DFT results

InSn5 intermetallic, (010)-oriented slab, ~14 Å slab cut parallel to {110} of the tetragonal parent structure, with Pb occupying the outermost Sn sites by MVS → calculated VBM–CBM gap 0.00 eV
TiNb10 intermetallic [C2/m] by HSE → calculated VBM–CBM gap 0.00 eV
LuZnSn2 [P4/nmm], (100) surface, 8.5 Å film by r²SCAN → calculated VBM–CBM gap 0.00 eV
PtS3Se7Sn4 [Cm], freestanding sheet, 2L by r²SCAN → calculated VBM–CBM gap 1.08 eV